Calculated properties

rhombohedral AlZr₃Ti₂ in #155 / PBEsol / lattice constant a: 5.272 Å / lattice constant c: 14.55 Å
trigonal NiCo₂Si₆ in #164 / PBEsol / lattice constant a: 3.773 Å / lattice constant c: 9.190 Å / density: 5.058 g/cm³ / mean distance to the nearest neighbour: 2.283 Å / shortest distance between two atoms: 2.263 Å
trigonal AlIn₂NP₂ in #156 / r²SCAN / lattice constant a: 3.856 Å / lattice constant c: 9.516 Å / density: 4.507 g/cm³ / mean distance to the nearest neighbour: 2.283 Å / shortest distance between two atoms: 2.170 Å
high-temperature clinoenstatite (MgSiO₃) / r²SCAN / lattice constant a: 10.06 Å / lattice constant b: 8.700 Å / lattice constant c: 5.303 Å
monoclinic SnSi₂O₆ in #5 / PBEsol / lattice constant a: 9.201 Å / lattice constant b: 4.869 Å / lattice constant c: 5.686 Å
monoclinic Mg₂SiGeO₆ in #8 / PBEsol / lattice constant a: 12.63 Å / lattice constant b: 2.966 Å / lattice constant c: 5.697 Å
monoclinic In₃ScN₄ in #6, C_N defect (site 3 of 4), C doping level: 12.5% / r²SCAN / lattice constant a: 5.722 Å / lattice constant b: 3.534 Å / lattice constant c: 6.146 Å / change in volume per atom: 1.223 %
monoclinic Si₅GeN₈ in #6, C_N defect (site 5 of 8), 1 out of 16 / r²SCAN / lattice constant a: 7.695 Å / lattice constant b: 2.952 Å / lattice constant c: 7.728 Å / mean distance from the doped site to its 3 nearest neighbours: 1.806 Å / change in volume per atom: 1.336 %
TiSe, slab cut parallel to the (001) plane, ca. 9 Å thick / PBE / lattice constant a: 3.471 Å / lattice constant b: 6.476 Å / mean distance to the nearest neighbour: 2.538 Å / height between the outermost atoms: 8.621 Å
1T-TiSe₂ in #164 / PBE+D3(BJ) / lattice constant a: 3.481 Å / lattice constant c: 5.857 Å / density: 5.559 g/cm³ / mean distance to the nearest neighbour: 2.541 Å / mean spacing of the layers: 5.857 Å [measured: a = 3.536, c = 6.021 Å (1T, powder X-ray diffraction), density 5.26 g/cm³ (hexagonal)]
thortveitite-type In₂Ge₂O₇ in #12, H_O defect (site 3 of 3), 1 out of 21 / r²SCAN / lattice constant a: 6.711 Å / lattice constant b: 8.894 Å / lattice constant c: 4.968 Å / mean distance from the doped site to its nearest neighbour: 1.561 Å / change in volume per atom: 1.188 %
hexagonal AlNbTiC in #187 / r²SCAN / lattice constant a: 3.069 Å / lattice constant c: 13.87 Å
rhombohedral GaInO₃ in #161 / LDA / lattice constant a: 5.221 Å / lattice constant c: 13.65 Å
Nb3MoS8 in R3m / PBE+D3(BJ) / lattice constant a: 6.535 Å / lattice constant c: 17.57 Å / density: 4.839 g/cm³ / mean distance to the nearest neighbour: 2.432 Å / mean spacing of the layers: 5.857 Å
cubic YB₆ in #221, Ca_Y defect, 1 out of 4 / r²SCAN / lattice constant a: 4.099 Å / mean distance from the doped site to its 24 nearest neighbours: 3.012 Å / change in volume per atom: 0.660 %
Mo6IrNi in Pm-3 / PBE / lattice constant a: 4.939 Å / density: 11.39 g/cm³ / mean distance to the nearest neighbour: 2.524 Å / mean distance from Ir to its 12 nearest neighbours: 2.767 Å